HSE06 predicts that ZnLuNO [Pmma] has a theoretical band gap of 2.18 eV.
HSE12s gives LaYPt2B2N2 [P4mm, tetragonal] a density of states within about 0.2 eV of the Fermi level of 0.211 states/eV per atom.
r2SCAN+D3(BJ)-ATM gives LaZnHfAs3 [P2_1/m, monoclinic] a volume of 22.7 Å³/atom.
PBEsol predicts that NbMoB2 [Amm2] (remark: without LO-TO splitting) has a highest zone-center phonon frequency of 660 cm-1.